Simulation summary

[r²SCAN on r²SCAN+rVV10 geometries] bare RuAl(110), C atom (in C11H22HfN3; bonded to H and 2 C) of reacted HfCp(NMe2)3 (split into C11H22HfN3 (on Al and Ru) and H (on Ru)), coverage 1.00 per nm² (remark: other products may be lower): Q_Bader of C (ground state) = -0.14 e, Q_Bader of C (final state, incl. core-hole charge) = -1.25 e, Bader electrons gained by the adsorbate upon core-hole creation (overestimates the charge transfer) = 0.75
[r²SCAN on r²SCAN+rVV10 geometries] Ru(0001), with a quarter layer of O in hcp hollows (2×2), C atom (bonded to 3 H and C; one of 2 alike) of intact adsorbed Ru(EtCp)2, coverage 0.99 per nm² (remark: the hole is probably overscreened in this small cell): Q_Bader of C (final state, incl. core-hole charge) = -1.10 e, Bader electrons gained by the adsorbate upon core-hole creation (overestimates the charge transfer) = 0.36
[r²SCAN on r²SCAN+rVV10 geometries] TiN(111) with a complete O monolayer at the would-be N positions and 1/3 ML of H bound to O, C atom (in C5H14AlO; bonded to 3 H and C; one of 2 alike) of reacted AlMe2(OiPr) (turned into C5H14AlO (with H from the slab, on O)), coverage 1.08 × 10¹⁴ cm⁻² (remark: an idealized termination; other products may be lower): Q_Bader of C (ground state) = 0.02 e, initial-state ΔBE(C 1s) range across like atoms (max − min) = 0.08 eV
[r²SCAN on r²SCAN+rVV10 geometries] Mo(110), with half a layer of O in threefold hollows (2×1), C atom (bonded to 3 H and C; 3.8 Å above the adsorbate-free surface's top heavy atom) of intact adsorbed acetylacetone (enol), coverage 0.89 per nm² (remark: at best metastable, as a reacted form is lower): Q_Bader of C (ground state) = 0.05 e
[r2SCAN] alpha-quartz SiO2 (space group P3221), C on O's site next to interstitial Cu, charge -1, atom: C with 3 Si at 1.75 Å, part of the defect: QTAIM atomic charge of C in the ground state = -2.78 e
[r²SCAN on r²SCAN+rVV10 geometries] pristine cobalt (0001) substrate, C atom (in C6H6N; bonded to H and 2 C, and to 2 Co of the surface) of the adsorbed product of the step aniline → NHPh* + H* (aniline dissociates at a bond to H), coverage 1.19 × 10¹⁴ cm⁻² (remark: the product may have lower forms): Q_Bader of C (ground state) = -0.18 e, Q_Bader of C (final state, incl. core-hole charge) = -1.24 e, Bader electrons gained by the adsorbate upon core-hole creation (overestimates the charge transfer) = 0.81
[r²SCAN on r²SCAN+rVV10 geometries] pristine p(2×2)-reconstructed Si(100) with buckled dimers, C atom (in CH3; bonded to 3 H, and to Si of the surface) of reacted ZnMe2 (split into CH3Zn (on Si) and CH3 (on Si)), coverage 0.85 × 10¹⁴ cm⁻² (remark: other products may be lower): Q_Bader of C (ground state) = -0.77 e, Q_Bader of C (final state, incl. core-hole charge) = -1.36 e, Bader electrons gained by the adsorbate upon core-hole creation (overestimates the charge transfer) = 0.23
[r²SCAN on r²SCAN+rVV10 geometries] bare a-InGaZnO4 surface, C atom (in C2H5S; bonded to 2 H, C and S) of reacted EtSH (split into C2H5S (on Zn) and H (on O)), coverage 0.86 × 10¹⁴ cm⁻² (remark: one small patch, and a learned potential made the glass; other products may be lower): Q_Bader of C (ground state) = -0.04 e, Q_Bader of C (final state, incl. core-hole charge) = -1.05 e, Bader electrons gained by the adsorbate upon core-hole creation (overestimates the charge transfer) = 0.23
[r2SCAN] 4H-carborundum, defect pair of the H interstitial and the H interstitial, 4H polytype, charge 0, atom: C with 4 Si at 1.87 to 1.92 Å, 2.0 Å from the defect: QTAIM atomic charge of C in the ground state = -2.69 e, Bader charge difference Δq of C (defective minus pristine crystal) = 0.04 e
[r²SCAN on r²SCAN+rVV10 geometries] pristine β-Si3N4(0001), C atom (in C2H3O; bonded to O and C, and to N of the surface) of reacted acetic acid (split into C2H3O (on N and Si) and OH (on Si)), coverage 0.67 × 10¹⁴ cm⁻² (remark: the surface is metastable, as it has a lower form; other products may be lower): Q_Bader of C (ground state) = 1.36 e
[r²SCAN on r²SCAN+rVV10 geometries] bare α-Al2O3(0001), C atom (bonded to 3 H and Si; one of 3 alike) of intact adsorbed SiMe3(NMe2), coverage 0.73 per nm²: Q_Bader of C (ground state) = -0.78 e, Q_Bader of C (final state, incl. core-hole charge) = -1.43 e, Bader electrons gained by the adsorbate upon core-hole creation (overestimates the charge transfer) = 0.07, initial-state ΔBE(C 1s) range across like atoms (max − min) = 0.40 eV
[r²SCAN on r²SCAN+rVV10 geometries] pristine rhodium (111) substrate, C atom (in C2H5Zn; bonded to 2 H, C and Zn) of reacted ZnEt2 (split into C2H5Zn (on Rh) and C2H5 (on Rh)), coverage 1.01 × 10¹⁴ cm⁻² (remark: other products may be lower; a charge-transfer final state, so the main line may lie higher): Q_Bader of C (final state, incl. core-hole charge) = -1.11 e, Bader electrons gained by the adsorbate upon core-hole creation (overestimates the charge transfer) = 0.66